Simulation summary

Calculations on Nb6C2ON3 (No. 8) (ε_biax = +1.2% in the (001) plane) with HSE06 yield a theoretical band gap of 0.0 eV.
With SOGGA, we obtain for Ga4AlInN4SbP (Cm) a theoretical band gap of 0.0 eV.